Computed values

La$_2$Se$_2$Po (C2/m) was studied in DFT (PBEsol), where its cell parameter a equals 8.430 Å, its unit cell dimension b equals 4.867 Å, its unit-cell parameter c equals 7.875 Å, its volumetric mass density equals 6.627 g/cm3, its mean nearest-neighbour (NN) spacing equals 3.030 Å and its avg. distance from Se to its 4 NNs equals 2.935 Å. Within DFT (r2SCAN), MgZrPd2 (I4/mmm) is found to have a density of states N(E) averaged over approximately E$_F$ ± 0.4 eV of 0.615 states/eV per atom. Pb$_3$SnO$_6$ (R$\bar{3}$) (-1% [11$\bar{2}$0] uniaxial strain) was studied in DFT (r2SCAN), where its average volume per atom equals 14 Å3/atom. Within r²SCAN+SOC, MgCdHg3S5 (R3m) (remark: doubtful: it includes the strain energy of another functional's geometry) is found to have a formation energy of -0.6 eV/atom.